* Ge1 Sc5 Se5 (space group C2/m), neutral vacant Se site (Va_Se): DFT-r2SCAN vacancy-induced change in total magnetic moment 0.00 Bohr magnetons
* As5 Cl1 Sr8 (space group I-4), neutral vacant Sr site (Va_Sr): r2SCAN+rVV10 vacancy-induced change in total magnetic moment 0.99 Bohr magnetons
* orthorhombic BaSi2O5, neutral vacant O site (Va_O): DFT-r2SCAN vacancy-induced change in total magnetic moment 0.00 Bohr magnetons
* Gd1 O3 V1 (space group Pnma), neutral vacant O site (Va_O): r2SCAN+U vacancy-induced change in total magnetic moment -2 Bohr magnetons
* N3 Sc2 Y1 (space group C2/m), neutral vacant N site (Va_N): DFT-r2SCAN vacancy-induced change in total magnetic moment 0.00 Bohr magnetons
* Mo2BC (space group Cmcm), neutral C vacancy: DFT-r2SCAN vacancy-induced change in total magnetic moment 0.00 Bohr magnetons
* Ba1 Hf1 N2 (space group P4/nmm), neutral vacant N site (Va_N): DFT-r2SCAN vacancy-induced change in total magnetic moment 0.00 Bohr magnetons
* CaCu3Ti4O12 (space group Im-3), neutral O vacancy: DFT-r2SCAN vacancy-induced change in total magnetic moment 0.64 Bohr magnetons
* Ca2 O6 Ti1 W1 (space group P21/c), neutral vacant O site (Va_O): DFT-r2SCAN vacancy-induced change in total magnetic moment 1.4 Bohr magnetons
* Cd1 Mg1 O4 Zn2 (space group I-42m), neutral vacant Cd site (Va_Cd): r2SCAN+rVV10 vacancy-induced change in total magnetic moment 2 Bohr magnetons
* Na1 O8 Rb3 Ru2 (space group P-3m1), neutral vacant O site (Va_O): DFT-r2SCAN vacancy-induced change in total magnetic moment 0.00 Bohr magnetons
* V4GaAlN2 (space group P-6m2), neutral N vacancy: DFT-r2SCAN vacancy-induced change in total magnetic moment 0.05 Bohr magnetons
* O6 Ti1 Zr2 (space group P42/mnm), neutral vacant Zr site (Va_Zr): DFT-r2SCAN vacancy-induced change in total magnetic moment 0.00 Bohr magnetons
* Cs2 Hf1 O3 (space group Cmcm), neutral vacant O site (Va_O): DFT-r2SCAN vacancy-induced change in total magnetic moment 0.00 Bohr magnetons
* FeVMoO7 (space group P-1), neutral Mo vacancy: r2SCAN+U vacancy-induced change in total magnetic moment 0.00 Bohr magnetons
* Se4 Si1 Zn2 (space group I-4), neutral vacant Se site (Va_Se): DFT-HSE06 vacancy-induced change in total magnetic moment 0.00 Bohr magnetons
* Ge1 Sm1 Ti1 (space group P4/nmm), neutral vacant Ti site (Va_Ti): DFT-r2SCAN (remark: 4f moments left out) vacancy-induced change in total magnetic moment 1.6 Bohr magnetons
* Cd1 Lu2 Se4 (space group Fd-3m), neutral vacant Cd site (Va_Cd): r2SCAN+rVV10 vacancy-induced change in total magnetic moment 0.00 Bohr magnetons
* Ag2 In2 Se3 Te1 (space group C2), neutral vacant Ag site (Va_Ag): r2SCAN+rVV10 vacancy-induced change in total magnetic moment 0.00 Bohr magnetons
* Al1 Fe2 Pt3 (space group P4/mmm), neutral vacant Fe site (Va_Fe): DFT-r2SCAN vacancy-induced change in total magnetic moment 2.8 Bohr magnetons
* Ag4SnSe5 (space group I4/m), neutral Ag vacancy: DFT-r2SCAN vacancy-induced change in total magnetic moment 0.00 Bohr magnetons
* Al1 Os3 Si2 (space group P4/mmm), neutral vacant Al site (Va_Al): DFT-r2SCAN vacancy-induced change in total magnetic moment 0.00 Bohr magnetons
* Cu2 Se2 Sn1 Te2 Zn1 (space group C2), neutral vacant Se site (Va_Se): r2SCAN+rVV10 vacancy-induced change in total magnetic moment 0.00 Bohr magnetons
* KAlSb4 (space group Pnma), neutral Al vacancy: r2SCAN+rVV10 vacancy-induced change in total magnetic moment 1 Bohr magnetons
* Mg1 N1 Y3 (space group Pm-3m), neutral vacant N site (Va_N): DFT-r2SCAN vacancy-induced change in total magnetic moment 0.00 Bohr magnetons
* Ru1 Si1 Tm1 (space group Pnma), neutral vacant Tm site (Va_Tm): DFT-r2SCAN (remark: 4f moments left out) vacancy-induced change in total magnetic moment 0.00 Bohr magnetons
* C4 Hf1 U1 Zr2 (space group R3m), neutral vacant C site (Va_C): DFT-r2SCAN vacancy-induced change in total magnetic moment 1.37 Bohr magnetons
* cubic perovskite KPaO3, neutral vacant O site (Va_O): DFT-r2SCAN vacancy-induced change in total magnetic moment 0.00 Bohr magnetons
* Al1 Cu1 Hg2 Te4 (space group I-4), neutral vacant Al site (Va_Al): r2SCAN+rVV10 vacancy-induced change in total magnetic moment 0.00 Bohr magnetons
* B3 Li1 N6 Sr4 (space group Im-3m), neutral vacant N site (Va_N): DFT-r2SCAN (remark: unsure) vacancy-induced change in total magnetic moment 0.00 Bohr magnetons
* O6 V2 Zn1 (space group C2/c), neutral vacant vanadium site (Va_V): r2SCAN+U vacancy-induced change in total magnetic moment 1 Bohr magnetons
* Cu1 Pt1 Zr4 (space group I422), neutral vacant Cu site (Va_Cu): DFT-r2SCAN vacancy-induced change in total magnetic moment 0.00 Bohr magnetons